Calculated properties

compound & space group & case & method & remark & γ_surf [J/m²] \\
\hline
Rh6NiAl5 & Cmmm & (010) surface, 6.3 Å film & HSE06 hybrid DFT & doubtful: it includes the strain energy of another functional's geometry & 2.26 \\
ScZrTe & P4/nmm, #129 & (001) surface, film 7.9 angstroms in thickness & HSE06 hybrid DFT & doubtful: it includes the strain energy of another functional's geometry & 1.17 \\
Ru2PtAl3 & Cmmm, #65 & (100) surface, film 8.4 angstroms in thickness & optPBE-vdW & doubtful: it includes the strain energy of another functional's geometry & 2.24 \\
MgYAlGe2 & P3m1 & (11-20) surface, 6.4 Å film & DFT-LDA & doubtful: it includes the strain energy of another functional's geometry & 1.24 \\
orthorhombic CdSnO3 & - & (100) surface, film 11.2 angstroms in thickness & HSE03 & doubtful: it includes the strain energy of another functional's geometry & 1.16 \\
Ti2NbGe2 & P4/mbm, #127 & (100) surface, film 6.8 angstroms in thickness & r2SCAN meta-GGA & - & 2.41 \\
La6SbBi5 & C2/m, #12 & (010) surface, film 20.8 angstroms in thickness & r2SCAN meta-GGA & - & 0.94 \\
MgMnBi2S4Cl2 & C2/m & (010) surface, 5.7 Å film & HSE06 hybrid DFT & not the ground state & 0.61 \\